First-principles data

RuO4 adsorbed on fluorinated bixbyite Y2O3(111), with 3.1 bridging F per nm², coverage 0.52 per nm², intact by r2SCAN+rVV10 => shortest bond from adsorbate O to surface Y 2.46 angstrom, shortest bond from adsorbate Ru to surface O 2.22 angstrom, maximum adsorption-induced Ru–O bond length change 0.038 angstrom